Calculated properties

We ran DFT-PBEsol on the orthorhombic CoFe2 (010) surface (Fmmm, no. 69) (6.0 Å thin film) and found that its workfunction is 5.01 eV.

We ran DFT-PBEsol on a neutral Si monovacancy (next to 3 Co and 1 Ni) in rhombohedral NiCoV2Si2 (R3m, no. 160) (24-atom supercell) (remark: doubtful) and found that its average DOS within approximately ±0.4 eV of the Fermi level is 0.410 states/eV per atom.

We ran DFT-PBEsol on Mg3CdO4 (Pm-3m) and found that its mass per unit volume is 4.875 g/cc, its mean nearest-neighbor separation is 2.198 Å, its lattice constant a is 4.396 Å, its mean separation ⟨d⟩ between cadmium and its 6 closest neighbors is 2.198 Å and its mean separation ⟨d⟩ between magnesium and its 6 closest neighbors is 2.198 Å.

When Sc2AlN3 (P-3m1) is calculated with DFT-PBE, the calculated lowest direct band-gap energy E_dir is 1.845 eV.

When C substituting for N (next to 2 Sc and 4 Y) in YSc3InN5 (I4mm) (1 in 25) is calculated with DFT-PBEsol, the substitution energy is 4.21 eV.

When the (11-20) surface of Nb3VN4 (P-6m2) (5.8 Å film) is calculated with DFT-PBE, the average DOS within approximately ±0.2 eV of the Fermi level is 0.715 states/eV per atom.

When the hexagonal Y2O2S (11-20) surface (P-3m1, no. 164) (5.7 Å thin film) is calculated with DFT-PBE, the electron affinity (EA) is 2.16 eV.

We ran DFT-PBEsol on As substituting for Se in a sheet of NbHfSeSTe2 (1 of 6 replaced) and found that its workfunction is 4.81 eV.